Calculated properties

| crystal | space group | functional | imaginary part of the interband dielectric function at 0.5 eV | imaginary part of the interband dielectric function at 0.75 eV | imaginary part of the interband dielectric function at 1 eV | imaginary part of the interband dielectric function at 1.25 eV | imaginary part of the interband dielectric function at 1.5 eV | imaginary part of the interband dielectric function at 2 eV |
|---|---|---|---|---|---|---|---|---|
| Zr4GaC2 (zirconium gallium carbide) | #63 | DFT (r2SCAN) | 36 | 33 | 23 | 17 | 14 | 13 |